Crystal; Space group; Case; Theory; Remark; Gallium-69 contact hyperfine constant [MHz]; Axial hyperfine coupling constant b of ⁶⁹Ga (with A∥ = a + 2b) [MHz]
wurtzite GaN; P63mc; Fe on Ga's site next to S on N's site, charge +1, spin 5/2, about C3v symmetry, nucleus: Ga with 4 N at 1.94 to 1.98 Å, 4.77 Å from the atom with the most spin; r2SCAN on HSE06 geometries; "the isotropic part lacks core polarization; in a test radical the isotropic part was over 25% off the all-electron value"; 4.37; 0.70